With DFT (r2SCAN), we obtain for trigonal KNaTiF6 (P312, no. 149) (+3% biaxial strain in the (10-10) plane, other dimensions held) an energy relative to the unstrained cell of 4.632 meV/atom and a mean in-plane stress, positive in tension of 1.401 GPa.
Calculations on rhombohedral PbSnSSe (R3m, no. 160) (+2.4% biaxial strain in the (0001) plane) with DFT (r2SCAN) yield a volume of 27.5 Å³/atom.
Calculations on orthorhombic Y2Pd4AlGa3 (Amm2, no. 38) with MACE-MPA-0 (machine-learned potential) yield a bulk modulus of 82 GPa.
Calculations on tetragonal Hf2Zr2C (P4/mmm, no. 123) with BEEF-vdW yield a lowest optical phonon at the zone centre (negative if imaginary) of 97.71 cm⁻¹.
Calculations on monoclinic AgAlSe2O8 (C2/m, no. 12) with hybrid DFT (HSE06) yield a theoretical band gap of 3.77 eV.
With PET-MAD-S 1.6 (machine-learned potential), we obtain for tetragonal Ta2ZrC2Si (I4mm, no. 107) a volume of 14.2 Å³/atom.
Calculations on tetragonal LiBiTi2O6 (P4mm, no. 99) with r2SCAN+D3(BJ)-ATM yield a lowest optical phonon at the zone centre (negative if imaginary) of 65.59 cm⁻¹, a mean electronic relative permittivity of 4.852, a long-wavelength refractive index (mean over directions) of 2.203 and a birefringence (extraordinary less ordinary index) of -0.037.
With DFT (PBEsol), we obtain for orthorhombic TiFe5 (Cmmm, no. 65) (remark: doubtful: it relaxed to a cell whose proportions differ from the given one's by over 8%) a net magnetic moment of 1.55 μB/atom.